| crystal | space group | method | remark | energy of formation [eV per atom] |
|---|---|---|---|---|
| Co-Ag-Cu-Sn compound Co7AgCuSn3 | Imm2 | BLYP | doubtful: it includes the strain energy of another functional's geometry | 0.35 |